Calculated properties

Formula & System & Theory & Remark & Result \\
\hline
amorphous Al2O3 with 7.2 OH per nm² & MoCl5 adsorbed on a full inhibitor layer of ethanethiol (bound by EtSH + OH* → C2H5S* + H2O; 4.5 per nm²), less one molecule per cell,, 1.11 nm² cell & rev-vdW-DF2//r²SCAN+rVV10 & not checked against measurements; one patch of a glass that a learned potential made; the slab has a lower form & adsorption energy of the intact molecule, negative when bound -1.29 eV \\
amorphous Si3N4 film surface with NH2 and NH site densities of 4.3 and 4.3 nm⁻², respectively & reaction N-H* + BCl3 → N-BCl2* + HCl, lateral cell area 1.16 nm², under 10 Pa of gas & transition-state theory on rev-vdW-DF2//r²SCAN+rVV10 & not checked against measurements; its edge-sharing tetrahedra may be unusually reactive; one patch of a glass that a learned potential made; the adsorbed by-product has given its proton to another atom; the slab has a lower form & kB T² d ln k_des/dT for the gaseous product at 250 °C 0.69 eV; log10[k_des(product) (s⁻¹)] at 250 °C 9.6 \\
the gas-phase dissociation ScCl2 → ScCl + Cl & - & PBE0-D3(BJ)//ωB97X-D3(BJ) & not checked against measurements; a ground state's spin is unsure & ΔE_diss(0 K) 4.97 eV \\
coherently strained Co on Ag(110) & 1 monolayer & r²SCAN+rVV10 & - & WF 4.21 eV; d_min(first layer–Ag_sub) 2.59 Å; average Bader charge of the first-layer atoms 0.21 e; absolute value of the Hirshfeld-projected spin moment per atom, top layer 2.08 μB; Ed − EF of the surface layer -1.23 eV \\